At the HSE06 level, MnCa$_2$TlCl$_8$ [P2/m, No. 10] shows a calculated minimum vertical gap between the valence and conduction bands of 1.00 eV and a calculated E$_g$ (with SOC) of 0.72 eV.

At the HSE06 level, Cu3Mn2O8 [P-1] shows a calculated minimum vertical gap between the valence and conduction bands of 2.66 eV.

At the HSE06 level, NbGaF$_6$ [R$\bar{3}$, No. 148] shows a calculated minimum vertical gap between the valence and conduction bands of 4.26 eV and a calculated E$_g$ (with SOC) of 4.24 eV.

According to HSE06, Cs2Cu2PaS4 [C2/m] has a calculated minimum vertical gap between the valence and conduction bands of 1.52 eV.